DFT results

According to r2SCAN+rVV10 with HSE06 band edges, a H dopant on a Se site (H_Se) in ordered Mg₀.₅Zn₀.₅Se (P-4m2, no. 115) (an ordered alloy, in the growth that favours it most, with chemical potentials relative to the elements of -0.71 eV for H and -1.66 eV for Se) (remark: not checked against measurements) has a formation energy (charge +1, Fermi level at VBM) of 0.48 eV, a formation energy (charge -1, Fermi level at VBM) of 5.31 eV, a formation energy (charge -2, Fermi level at VBM) of 9.04 eV and an energy of defect formation with the Fermi level at the gap centre of 1.96 eV.